oxidative reaction of H₂O₂ with the Si–H bond of SiH(GeH₃)₂–H (a molecular model of SiGe) in aqueous medium, 3 further explicit waters, etchant at 1 mol/L, an alternative to the lowest path found, one-step oxidation / ωB97M-V/C-PCM//B3LYP-D4 (remark: this method missed its lab check; a closed shell was kept, though an open one is lower; probably too high, as this functional overestimates saddles with a long O-O bond) / largest free energy barrier at 25 °C measured from the reactants or any preceding minimum: 193.2 kJ/mol
gas-phase dissociation ZrCp2 → ZrCp + Cp / ωB97M-V//ωB97X-D3(BJ) (remark: not checked against measurements; a ground state's spin is unsure) / D_0: 4.92 eV
bare W(110), reaction Mo(NtBu)2(NMe2)2 → Mo(NtBu)2(NMe2)* + NMe2* (Mo(NtBu)2(NMe2)2 = bis(tert-butylimido)bis(dimethylamido)molybdenum) at a full inhibitor layer of pyridine (bound by pyridine → C5H4N* + ½ H2; 4.7 per nm²), less one molecule per cell,, 1.48 nm² cell / r2SCAN+rVV10 (remark: not checked against measurements) / energy change of reaction from isolated reactants to adsorbed products: 0.60 eV
2×1 reconstruction of the clean Ge(001) surface, reaction BH3(g) → BH2* + H* (dissociative adsorption; BH2 goes to the Ge atom and H to the Ga atom) at the two atoms of one dimer (bare Ge and bare Ga), 2.56 nm² cell / rev-vdW-DF2//r2SCAN+rVV10 (remark: r2SCAN+rVV10 missed its lab check on barriers) / transition-state energy relative to the adsorbed state: 0.68 eV / apparent barrier referenced to separated reactants: -0.60 eV / reverse barrier: 0.13 eV
non-crystalline CaMgSi₂O₆, reaction Mg-O + H2O → Mg-OH + H-O of one molecule with one Mg-O bond, at one 2.01 Å bond picked as typical, with the attacked Mg bonded to 6 O, and the leaving O to 1 Si, 2 Mg and 1 Ca at angles of 100°, 110° and 126° to the bond / r2SCAN+rVV10 (remark: a learned potential made the glass; other bonds change too; the attacked bond doesn't fully break) / zero-point energy correction to the transition-state energy relative to the free gas and the empty glass: 0.12 eV / ΔZPE of reaction (vs. free molecule + bare glass): 0.15 eV
Si₀.₅Ge₀.₅(100)-(2×1) slab with every dimer atom bonded to a single H, etch step (*Ge)2(*GeH)SiF + HF(g) → (*Ge)2SiF2 + *GeH2 (HF breaking the Si-Ge dimer bond), at a site where one Si atom starts bonded to F at 1.61, Ge at 2.38, Ge at 2.39, Ge at 2.45 Å, 1.22 nm² cell / r2SCAN+rVV10 (remark: this method missed its lab check on barriers; one random arrangement of the alloy) / ΔE‡ relative to the adsorbed state: 1.32 eV / energy of the TS referenced to the separated reactants: 1.00 eV / reverse barrier: 2.47 eV
isolated system of one neutral niobium atom and one neutral silver atom, lowest electronic state found, classical scattering by the repulsive part of the potential, by centre-of-mass energy / scalar-relativistic PBE0 (remark: not checked against measurements) / cross section for momentum transfer at an energy of 100 eV: 4.80 Å² / cross section for momentum transfer at an energy of 300 eV: 3.10 Å² / cross section for momentum transfer at an energy of 1000 eV: 1.80 Å² / cross section for momentum transfer at an energy of 3000 eV: 0.968 Å²
the gas-phase ion-pair formation e⁻ + Co(SiCl3)(CO)2 → Co(SiCl3)(CO)⁻ + CO⁺ + e⁻ / PBE0-D3(BJ)//ωB97X-D3(BJ) (remark: not checked against measurements; a ground state's spin is unsure) / thermodynamic energy threshold E_thr at 0 K: 12.89 eV
clean β2(2×4) reconstruction of GaAs(001), reaction Ga(C2H5)3(g) → Ga(C2H5)2* + C2H5* (dissociative adsorption) at the two atoms of one dimer (bare As and bare As), the dimer is a top one, 2.55 nm² cell / transition-state theory on HSE06-D3(BJ)//r2SCAN+rVV10 (remark: r2SCAN+rVV10 missed its lab check on barriers) / common logarithm of the rate constant in s⁻¹ for the adsorbed reactant to cross the barrier at 400 °C: 3.4 / common logarithm of the rate constant in s⁻¹ for the adsorbed reactant to cross the barrier at 550 °C: 5.1 / common logarithm of the rate constant in s⁻¹ for the adsorbed reactant to cross the barrier at 700 °C: 6.2
H incorporated interstitially just under the mixed Co–Si termination of CoSi(100), the most weakly bound atom of an adsorbed layer of 10.3 H atoms/nm² (8 per cell), with the others left on the surface, most stable site up to 2.15 Å deep / rev-vdW-DF2 (remark: metastable, as a structure with two adatoms bonded lies lower) / H local vibrational mode (LVM) frequency, lowest of three, host frozen: 908 cm^-1 / H local vibrational mode (LVM) frequency, middle of three, host frozen: 1086 cm^-1 / highest of the three H normal-mode frequencies in a rigid host: 1356 cm^-1
N dopant at the O site of amorphous In-Zn-O with cation ratio In:Zn = 1:3, at an O site originally bonded to Zn at 1.93 Å, Zn at 2.02 Å, Zn at 2.03 Å, In at 2.11 Å, Fermi level at the conduction band minimum, against ½N2 and ½O2 / HISS (remark: a learned potential made the glass; not checked against measurements, and a related check on crystals missed; a single hole may be bound too weakly; one site in one model) / charged-state formation energy (q = 0): 4.52 eV
amorphous InGaZnO4, O atom (neighbours Ga at 1.84 Å (which has 4 O), Ga at 1.86 Å (5 O), In at 2.16 Å (5 O); 2.59 Å from the defect) at interstitial H (charge -1; as H on metal; nearest metals Zn at 1.7 Å, In at 1.9 Å, Zn at 2.7 Å, In at 2.9 Å and Ga at 3.3 Å) / r2SCAN ΔSCF (remark: not checked against measurements; a learned potential made the glass; usually not the lowest form at this charge; includes a lasting rearrangement of the glass; without the cell's charged background, about 0.2 eV higher per unit of positive charge) / XPS chemical shift ΔE_b of the O 1s level relative to its mean in the defect-free film: 0.44 eV
HfSiO₄ (I4₁/amd, no. 141), titanium replacing hafnium (Ti_Hf) / DFT (r2SCAN) (remark: the spin is unsure) / no. of unpaired electrons for defect charge 0: 0.0 / no. of unpaired electrons for defect charge -1: 1 / no. of unpaired electrons for defect charge -2: 2 / Ti site-projected magnetic moment inside the PAW augmentation sphere, defect charge -1: 0.92 μ_B / Ti site-projected magnetic moment inside the PAW augmentation sphere, defect charge -2: 1.67 μ_B
Si₂H₆ adsorbed on Cl-terminated Si(100)-(2×1) with one Cl per dimer atom, coverage 0.85 per nm², reacted: split into SiH3Cl (with Cl from the surface, unbound) and SiH3 (on Si), 1 Si-Si bond opened / HSE06-D3//r2SCAN+rVV10 (remark: not checked against measurements; other products may be lower) / reactive adsorption energy relative to the gas-phase molecule (negative = exothermic): -0.62 eV
AlN(101̄0) slab with a single H adsorbed on every top-layer N and a single NH₂ on every top-layer Al, band of the symmetric N-H stretch of weakly hydrogen-bonded NH2 bonded to Al (4 modes per cell) at the reacting site after the step N-H* + MoO2Cl2 → N-MoO2Cl* + HCl, 0.9 nm² cell / rev-vdW-DF2 (remark: the product may have lower forms) / mean harmonic wavenumber weighted by IR intensity: 3327 cm^-1
[CuF₃]²⁻ in aqueous solution, distorted T-shaped, singlet / B3LYP-D4/C-PCM with no outer waters / minimum copper-to-fluorine bond distance: 1.900 Å / maximum bond length r_max(Cu–F): 2.299 Å
sinoite (Si₂N₂O), boron–hydrogen complex (B_Si–Hᵢ), charge -1, spin 1/2, about C1 symmetry, nucleus: N with 3 Si at 1.72 Å, 2.63 Å from the atom with the most spin / r2SCAN on HSE06 geometries (remark: this charge is never the stable one; in a test radical the isotropic part was over 25% off the all-electron value) / ¹⁴N isotropic hyperfine coupling constant: 5.64 MHz / ¹⁴N anisotropic hyperfine constant b (A∥ = a + 2b): 1.84 MHz
gas-phase dissociative ionization e⁻ + InCpCl2 → InCpCl⁺ (rearranged) + Cl + 2 e⁻ / ωB97M-V//ωB97X-D3(BJ) (remark: not checked against measurements) / thermodynamic energy threshold E_thr at 0 K: 10.44 eV
O_i defect in amorphous In-Ga-Zn oxide, cation ratio In:Ga:Zn = 2:1:1, at a site where it rests at charge 0 as a peroxide ion, with O bonded to Ga at 1.87 Å, In at 2.22 Å, and O bonded to Zn at 2.12 Å, In at 2.13 Å, In at 2.50 Å, Fermi level at the conduction band minimum, against ½O2 / HISS (remark: a learned potential made the glass; not checked against measurements, and a related check on crystals missed; a single hole may be bound too weakly; one site in one model; includes a lasting rearrangement of the glass) / charged-state formation energy (q = -1): 0.11 eV
copper substituted for nickel at the coincidence interface of NiAl(110) and oxygen-terminated alpha-quartz SiO₂(0001), one solute atom per 1.74 nm², matched at 15:8 surface cells, rotated by 30°, SiO2 strained by 2.9% and 0.8% / DFT (r2SCAN) (remark: not checked against measurements; an idealized interface, with no sites tried inside the SiO2; the partner has distorted; the conductor would break within itself first; the fracture surfaces are metastable; the bare oxygen-rich face may have a lower form) / energy to move a solute from a substitutional site in bulk NiAl to the NiAl fracture surface (negative if bound): -1.00 eV
bare Pt(111), HfCl4 adsorbed on a full inhibitor layer of (dimethylamino)trimethylsilane (bound by SiMe3(NMe2) → SiC5H14N* + ½ H2; 1.8 per nm²), 1.67 nm² cell / r2SCAN+rVV10 (remark: not checked against measurements; it binds more strongly between the inhibitors) / energy change on adsorption of the intact molecule (negative if bound): -0.51 eV
SnGa₅Ba₅ (P6̄m2, no. 187), r2SCAN structure / LAK + Boltzmann transport with a constant mean free path (remark: the same calculation in r2SCAN missed its lab check; may not be converged) / effective carrier density derived from the magnitude of the averaged Hall coefficient at 295 K: 0.704 ×10²² cm⁻³ / Hall mobility per nanometre of carrier mean free path (T = 295 K): 2.32 cm2/V·s
(2×2)-O/Ru(0001) with 1/4 ML of O at hcp sites, reaction MoOCl4 → MoOCl3* + Cl*, 1.01 nm² cell, gas at 10 Pa / transition-state theory on rev-vdW-DF2//r2SCAN+rVV10 (remark: this method missed its lab check on sticking probabilities; an upper limit; no saddle was found) / decadic logarithm of the reaction probability per incident molecule at 250 °C: 0.0
In_ad on free-standing ML 2H-WSe₂ / r2SCAN+rVV10 (remark: not checked against measurements) / uncharged defect formation energy with solid indium as the reservoir: 1.72 eV